First-principles data

[r2SCAN+rVV10] Sn₄SbTe₃ (I4/mmm, tetragonal): unscreened intraband plasma energy = 4.18 eV, minimum Drude plasma frequency over polarization directions = 2.96 eV, lowest plasmon frequency = 14.86 eV, plasmonic quality factor −ε1/ε2 at 633 nm = 0.62, percentage of solar radiation absorbed by an opaque slab = 29 %, visible light transmission (VLT) through a 10 nm film = 12 %
[r2SCAN+U] NiGeF₆ (P-31c, trigonal): elastic constant C11 = 101 GPa, elastic constant C12 = 25.1 GPa, elastic constant C13 = 41.1 GPa, elastic constant C33 = 140 GPa, elastic constant C44 = 58.7 GPa, elastic constant C15 = -12.3 GPa
[DFT-r2SCAN] ScNi₄Al₃ (R-3m, rhombohedral): ε″ (interband, 0.5 eV) = 40, ε″ (interband, 0.75 eV) = 22, ε″ (interband, 1 eV) = 18, ε″ (interband, 1.25 eV) = 16, ε″ (interband, 1.5 eV) = 16, ε″ (interband, 2 eV) = 13
[DFT-HSE06] cubic BaVO₃: size of the largest magnetic moment inside any vanadium atomic sphere = 0.83 Bohr magnetons
[DFT-r2SCAN] Dy₂CdGe₂ (P4/mbm, tetragonal): ε″ (interband, 0.5 eV) = 24, ε″ (interband, 0.75 eV) = 20, ε″ (interband, 1 eV) = 18, ε″ (interband, 1.25 eV) = 19, ε″ (interband, 1.5 eV) = 20, ε″ (interband, 2 eV) = 19
[DFT-r2SCAN] YFeSb₂ (P4/nmm, tetragonal): number of electrons in occupied 4d states per Y atom = 2.2, occupied Y 4d band centre relative to EF = -2.76 eV, number of electrons in occupied 3d states per Fe atom = 6.7, occupied Fe 3d band centre relative to EF = -2.91 eV, number of electrons in occupied 5s states per Sb atom = 1.6, occupied Sb 5s band centre relative to EF = -9.81 eV
[DFT-r2SCAN] Pd6In5Ga (Cmmm): elastic shear modulus = 33.1 GPa, Young's modulus E = 91.6 GPa, lateral contraction ratio ν = 0.38, ρ_calc = 10.4 g/cm³, bulk modulus of elasticity = 130 GPa, universal anisotropy index A^U = 1.2
[DFT-r2SCAN] VFeNiRh (Pmmm, orthorhombic): number of electrons in occupied 4d states per Rh atom = 8.4, occupied Rh 4d band centre relative to EF = -3.35 eV
[r2SCAN+rVV10] Mn₅Te₈ (P-3m1, trigonal): number of electrons in occupied 3d states per Mn atom = 5.5, occupied Mn 3d band centre relative to EF = -3.64 eV, number of electrons in occupied 5s states per Te atom = 1.9, occupied Te 5s band centre relative to EF = -11.44 eV, number of electrons in occupied 5p states per Te atom = 4.5, occupied Te 5p band centre relative to EF = -3.02 eV
[DFT-HSE06] cubic Cu₃B₇O₁₃Br: theoretical smallest direct gap = 3.16 eV
[DFT-r2SCAN] ordered Zr₀.₇₅Ti₀.₂₅Zn (P4/mmm, tetragonal): formation enthalpy = -0.29 eV per atom
[DFT-r2SCAN] YMg₆Al (Amm2, orthorhombic): plasma energy = 4.63 eV, vF,rms = 6.09 ×10⁵ m/s, λ × ρ0 = 14.9 ×10⁻¹⁶ Ω m², lowest plasma frequency ωp = 4.33 eV, highest plasma frequency ωp in any direction = 4.97 eV, resistivity × MFP along the best axis = 13.9 ×10⁻¹⁶ Ω m²
[DFT-r2SCAN] Y₂Ir₅GeB₂ (P4/mbm, tetragonal): σ_abs/V for a small spherical nanoparticle in water at λ = 400–700 nm = 12 μm²/μm³, σ_abs/V for a small spherical nanoparticle in water at λ = 700–1350 nm = 5.0 μm²/μm³
[DFT-r2SCAN] CaYIn (P6₃/mmc, hexagonal): In-site Vzz = 3.24 ×10²¹ V/m², ηQ(In) = 0.00, magnitude of the In quadrupole coupling constant = 60.5 MHz, highest In NQR frequency = 10.1 MHz
[DFT-r2SCAN] Sc₃PuS₄ (R-3m, rhombohedral): total DOS at the Fermi energy calculated with SOC = 0.70 per eV per atom
[r2SCAN+U] TiNbO₄ (Cm, monoclinic): effective electron mass at 8° to the c direction = 1.1 m_0, effective electron mass in the b direction = 1.2 m_0, me* (8° from a*) = 10 m_0
[DFT-r2SCAN] iridium(III) fluoride (IrF₃) (Fd-3m, cubic): mean Bader charge on iridium atoms = 1.77 e, mean Bader charge on fluorine atoms = -0.59 e
[r2SCAN+rVV10] CsYBe₂Cl₈ (R-3, rhombohedral): Cs-site Vzz = 5.35 ×10²¹ V/m², ηQ(Cs) = 0.00, magnitude of the Cs quadrupole coupling constant = 0.444 MHz, highest Cs NQR frequency = 0.095 MHz, Y-site Vzz = -0.75 ×10²¹ V/m², ηQ(Y) = 0.00
[DFT-r2SCAN] LaRuRh₂Ga₄ (R-3m, rhombohedral): ε″ (interband, 0.5 eV) = 33, ε″ (interband, 0.75 eV) = 28, ε″ (interband, 1 eV) = 27, ε″ (interband, 1.25 eV) = 25, ε″ (interband, 1.5 eV) = 23, ε″ (interband, 2 eV) = 14
[DFT-r2SCAN] MgInF₅ (C2/c, monoclinic): valence-band separation Ev1 − Ev2 = 0.01 eV
[DFT-r2SCAN] TaNi2Ru (I4/mmm): magnitude of the Ni spin magnetic moment with spin-orbit coupling = 0.48 Bohr magnetons, magnitude of the Ru spin magnetic moment with spin-orbit coupling = 0.42 Bohr magnetons, spin contribution to the total magnetic moment with SOC = 1.14 μB per formula unit
[DFT-r2SCAN] Ba2HfTaS6 (R-3m): reflectivity at 450 nm = 31 %, reflectivity at 550 nm = 32 %, reflectivity at 633 nm = 28 %, reflectivity at 650 nm = 27 %
[DFT-r2SCAN] Sc₆Rh₇Al₁₆ (Fm-3m, cubic): number of electrons in occupied 3d states per Sc atom = 1.8, occupied Sc 3d band centre relative to EF = -1.91 eV, number of electrons in occupied 4d states per Rh atom = 8.5, occupied Rh 4d band centre relative to EF = -3.30 eV, number of electrons in occupied 3p states per Al atom = 2.3, occupied Al 3p band centre relative to EF = -3.76 eV
[r2SCAN+rVV10] BaAuP (Cmcm, orthorhombic): percentage of solar radiation absorbed by an opaque slab = 65 %, visible light transmission (VLT) through a 10 nm film = 42 %, hyperbolic window width = 0.00 eV, mean imaginary dielectric constant ε₂ due to interband transitions at wavelengths of 800 to 2500 nm = 4.2
[DFT-r2SCAN] CeCo4B (P6/mmm): μ_0M_s = 0.51 T, spin polarization at the Fermi level = -58 % [measured: saturation moment per atom = 0.298 μB (CeCo4B type)]
[DFT-r2SCAN] Ca₃Cu₂Zn₂P₄ (P-3m1, trigonal): elastic constant C11 = 183 GPa, elastic constant C12 = 44.8 GPa, elastic constant C13 = 35.4 GPa, elastic constant C33 = 120 GPa, elastic constant C44 = 42.9 GPa, elastic constant C14 = -2.6 GPa
[DFT-r2SCAN] Ta₂AlB (P6₃/mmc, hexagonal): reflectivity at 450 nm = 39 %, reflectivity at 550 nm = 44 %, reflectivity at 633 nm = 46 %, reflectivity at 650 nm = 47 %
[r2SCAN+U] Ba₃CrTi₂O₉ (C2/m, monoclinic): Cr-site Vzz = -5.99 ×10²¹ V/m², ηQ(Cr) = 0.02, magnitude of the Cr quadrupole coupling constant = 21.7 MHz, highest Cr NQR frequency = 10.9 MHz, Ti-site Vzz = -2.06 ×10²¹ V/m², ηQ(Ti) = 0.03
[DFT-r2SCAN] KNp₄O₁₂ (Im-3m, cubic): nearest-neighbour bond length d(Np–O) = 2.07 Å, nearest-neighbour bond length d(K–O) = 2.88 Å
[DFT-r2SCAN] Ta₄Mn₃Fe (Pmmm, orthorhombic): μ_0M_s = 0.080 T, spin polarization at the Fermi level = 56 %
[r2SCAN+U+rVV10] NH₄MnBr₃ (P6₃, hexagonal): me* = 0.92 m_0
[r2SCAN+rVV10 shifted to the HSE06 gap] CaIn2SnCl6 (R3): zero-frequency electronic refractive index = 2.03, high-frequency relative permittivity = 4.11, real refractive index (589 nm) = 2.11, birefringence Δn at long wavelengths = 0.013, birefringence Δn at 589 nm = 0.002, Abbe no. = 16